Calculated properties

Ca₂VO₄ (calcium vanadium oxide) (space group I-42d) was studied in r2SCAN+U, where its root-mean-square displacement of calcium along the c axis at 298 K equals 0.087 Å, its rms vibrational amplitude of calcium in a direction perpendicular to c at 298 K equals 0.092 Å, its root-mean-square displacement of vanadium along the c axis at 298 K equals 0.097 Å, its rms vibrational amplitude of vanadium in a direction perpendicular to c at 298 K equals 0.080 Å, its root-mean-square displacement of oxygen along the c axis at 298 K equals 0.102 Å and its rms vibrational amplitude of oxygen in a direction perpendicular to c at 298 K equals 0.096 Å. CdBaAs₂O₇ (space group P-1) was studied in DFT-r2SCAN, where its rms displacement u_rms of Ba along [100] at T = 298 K equals 0.115 Å, its rms vibrational amplitude of Ba in the b direction at 298 K equals 0.093 Å, its root-mean-square displacement of barium along the c axis at 298 K equals 0.094 Å, its rms displacement u_rms of Cd along [100] at T = 298 K equals 0.087 Å, its rms vibrational amplitude of Cd in the b direction at 298 K equals 0.135 Å and its root-mean-square displacement of cadmium along the c axis at 298 K equals 0.089 Å.